DFT results

[r²SCAN] GaAl₂P₂Sb (100) surface (No. 119), film thickness 10.0 Å: electron affinity = 4.38 eV